1. Ru(0001) (clean surface), surface Ru atom (bonded to 9 Ru, and to O of the adsorbate; level with the adsorbate-free surface's top heavy atom; one of 3 alike) beside intact adsorbed Ru(acac)3, areal coverage of 0.63 per square nanometer: RPBE ΔSCF on r2SCAN+rVV10 geometries (remark: its lab check passed, but had no case like this; partly dissociated, with a bond stretched by over 18%) core-level Ru 3d5/2 binding energy (from the Fermi level, calibrated to one measured line) 279.90 eV, core-level Ru 3d5/2 binding-energy shift (relative to the substrate's own line) -0.09 eV
2. bare Ge(100), with buckled dimers (p(2×2)), Ru atom (bonded to 7 C, and to 3 Ge of the surface) of intact adsorbed Ru(EtCp)2, coverage 0.78 per nm²: PBEsol ΔSCF on r2SCAN+rVV10 geometries (remark: its lab check passed, but had no case like this; partly dissociated, with a bond stretched by over 18%; its calibration, in a metal, may not carry over; less sure for a transition metal in a compound) core-level Ru 3d5/2 binding energy (from the vacuum level of the adsorbate-free surface, calibrated to one measured line) 285.02 eV
3. a-Al<sub>2</sub>O<sub>3</sub> (7.2 OH/nm²), Ru atom (in a molecule with no bond to the surface; bonded to 10 C) of intact adsorbed RuCp2, areal coverage of 0.90 per square nanometer: HSE06 ΔSCF on r2SCAN+rVV10 geometries (remark: its lab check passed, but had no case like this; one small patch, and a learned potential made the glass; the surface is metastable, as it has a lower form; its calibration, in a metal, may not carry over; less sure for a transition metal in a compound) core-level Ru 3d5/2 binding energy (from the vacuum level of the adsorbate-free surface, calibrated to one measured line) 285.24 eV